First-principles data

DFT (PBEsol) predicts that a free-standing (0001) nanofilm (thickness 2.38 nm) of Co in P63/mmc (12-layer slab at 300 K, current in the [1-100] direction) (remark: not checked against measurements) has a ballistic conductance per width of 34.1 G₀/nm, a ballistic conductance per cross-sectional area of 1.11 ×10¹⁵ S/m², a ratio to the bulk's ballistic conductance per area of 1.02, a ratio to the bulk's conductivity (at the same constant relaxation time) of 1.04 and a share of the ballistic conductance in the majority spin channel of 42 %. PBEsol on rescaled r2SCAN geometries predicts that a free-standing (100) nanofilm (thickness 1.28 nm) of NiSi (nickel silicide) in Pnma (atomic layers: 20, termination: Si on Ni (both surfaces), as-cut outer layer spacing: 0.87 Å, adsorbate: H (ordered, top surface), coverage: 5.4 atoms/nm², temperature: 300 K, current direction: [010]) (remark: not checked against measurements) has a ballistic conductance per width of 7.08 G₀/nm, a ballistic conductance per cross-sectional area of 0.430 ×10¹⁵ S/m², a ratio to the bulk's ballistic conductance per area of 0.744, a ratio to the bulk's conductivity (at the same constant relaxation time) of 0.499 and a ratio to the clean film's ballistic conductance (along the same crystal direction) of 0.809. r2SCAN meta-GGA gives a free-standing (112) nanofilm (thickness 1.22 nm) of Pt2Si (platinum silicide) in I4/mmm (6-layer slab at 300 K, current in the [11-1] direction) (remark: not checked against measurements) a ballistic conductance per width of 8.21 G₀/nm, a ballistic conductance per cross-sectional area of 0.520 ×10¹⁵ S/m², a ratio to the bulk's ballistic conductance per area of 0.647 and a ratio to the bulk's conductivity (at the same constant relaxation time) of 0.524. RPBE on rescaled r2SCAN geometries gives a free-standing (110) nanofilm (thickness 1.21 nm) of Rh in Fm-3m (slab of 9 atomic layers, ordered H adlayer (9.8 atoms/nm²) on the top surface, 300 K, transport along [001]) (remark: not checked against measurements; functionals differ widely on its moments) a ballistic conductance per width (Fermi level shifted by -0.2 eV) of 18.3 G₀/nm, a ballistic conductance per width (Fermi level shifted by -0.1 eV) of 19.0 G₀/nm, a ballistic conductance per width (Fermi level shifted by +0.1 eV) of 20.1 G₀/nm and a ballistic conductance per width (Fermi level shifted by +0.2 eV) of 22.7 G₀/nm. r2SCAN meta-GGA gives a free-standing 0.67 nm thick (101) film of Os2Al3 in I4/mmm (11 atomic layers, both faces Al-terminated and cut 0.59 Å above the next Al layer, 300 K, current along [010]) (remark: not checked against measurements) a ballistic conductance per width of 4.91 G₀/nm, a ballistic conductance per cross-sectional area of 0.570 ×10¹⁵ S/m², a ratio to the bulk's ballistic conductance per area of 1.07 and a ratio to the bulk's conductivity (at the same constant relaxation time) of 0.598. r2SCAN meta-GGA gives a free-standing (100) nanofilm (thickness 2.2 nm) of TaN (tantalum nitride) in Fm-3m (10-layer slab at 300 K, current in the [001] direction) (remark: not checked against measurements) a ballistic conductance per width of 25.5 G₀/nm, a ballistic conductance per cross-sectional area of 0.898 ×10¹⁵ S/m², a ratio to the bulk's ballistic conductance per area of 0.604 and a ratio to the bulk's conductivity (at the same constant relaxation time) of 0.444. r2SCAN meta-GGA predicts that a free-standing (11-20) nanofilm (thickness 0.63 nm) of Pd-Al compound Pd2Al3 in P-3m1 (3-layer slab at 300 K, current in the [0001] direction) (remark: not checked against measurements) has a ballistic conductance per width of 5.85 G₀/nm, a ballistic conductance per cross-sectional area of 0.716 ×10¹⁵ S/m², a ratio to the bulk's ballistic conductance per area of 1.65 and a ratio to the bulk's conductivity (at the same constant relaxation time) of 1.38. RPBE on rescaled r2SCAN geometries predicts that a free-standing (010) nanofilm (thickness 0.69 nm) of PdSi (palladium silicide) in Pnma (4-layer slab at 300 K, current in the [001] direction) (remark: not checked against measurements) has a ballistic conductance per width (Fermi level shifted by -0.2 eV) of 3.08 G₀/nm, a ballistic conductance per width (Fermi level shifted by -0.1 eV) of 3.36 G₀/nm, a ballistic conductance per width (Fermi level shifted by +0.1 eV) of 3.32 G₀/nm and a ballistic conductance per width (Fermi level shifted by +0.2 eV) of 3.63 G₀/nm. PBEsol on rescaled r2SCAN geometries predicts that a free-standing (10-10) nanofilm (thickness 1.17 nm) of Ru in P63/mmc (10-layer slab, Ru-terminated on both sides with an as-cut outer interlayer spacing of 0.78 Å, ordered H adlayer on the top surface at 8.7 atoms/nm², transport along [0001] at 300 K) (remark: not checked against measurements; functionals differ widely on its moments) has a ballistic conductance per width (Fermi level shifted by -0.2 eV) of 13.9 G₀/nm, a ballistic conductance per width (Fermi level shifted by -0.1 eV) of 15.2 G₀/nm, a ballistic conductance per width (Fermi level shifted by +0.1 eV) of 14.4 G₀/nm and a ballistic conductance per width (Fermi level shifted by +0.2 eV) of 14.9 G₀/nm. PBEsol on rescaled r2SCAN geometries predicts that a free-standing 2.32 nm thick (0001) film of VSi2 in P6222 (11 atomic layers, 300 K, current along [11-20]) (remark: not checked against measurements) has a ballistic conductance per width (Fermi level shifted by -0.2 eV) of 10.1 G₀/nm, a ballistic conductance per width (Fermi level shifted by -0.1 eV) of 9.78 G₀/nm, a ballistic conductance per width (Fermi level shifted by +0.1 eV) of 10.3 G₀/nm and a ballistic conductance per width (Fermi level shifted by +0.2 eV) of 8.88 G₀/nm. RPBE on rescaled r2SCAN geometries predicts that a free-standing (100) nanofilm (thickness 1.5 nm) of Nb-Al compound Nb3Al in Pm-3n (transport at 300 K along the in-plane <100> axis of higher resistivity, slab of 11 atomic layers ending in Al/Nb planes on both sides) (remark: not checked against measurements; functionals differ widely on its moments) has a ballistic conductance per width of 7.27 G₀/nm, a ballistic conductance per cross-sectional area of 0.374 ×10¹⁵ S/m², a ratio to the bulk's ballistic conductance per area of 0.389 and a ratio to the bulk's conductivity (at the same constant relaxation time) of 0.204. RPBE on rescaled r2SCAN geometries predicts that a free-standing (100) nanofilm (thickness 1.73 nm) of NbAs (niobium arsenide) in I41md (10-layer slab at 300 K, current in the [001] direction) (remark: not checked against measurements; functionals differ widely on its moments; very sensitive to the Fermi level) has a ballistic conductance per width of 2.33 G₀/nm, a ballistic conductance per cross-sectional area of 0.103 ×10¹⁵ S/m², a ratio to the bulk's ballistic conductance per area of 4.67, a ratio to the bulk's conductivity (at the same constant relaxation time) of 3.16 and a share of the ballistic conductance in the majority spin channel of 59 %.